- hydroxylated monoclinic HfO2(-111) surface (2.3 terminal OH/nm², 2.3 bridging OH/nm²), C atom (bonded to H and C, and to Hf of the surface) of intact adsorbed C2H2, coverage 0.76 per nm²: r2SCAN on r2SCAN+rVV10 geometries (remark: a bond of the surface opens) Bader charge on C in the ground state -0.17 e, atoms-in-molecules (AIM) charge on C with the core vacancy present and its charge counted -1.31 e, Bader electrons gained by the adsorbate upon core-hole creation (overestimates the charge transfer) 0.39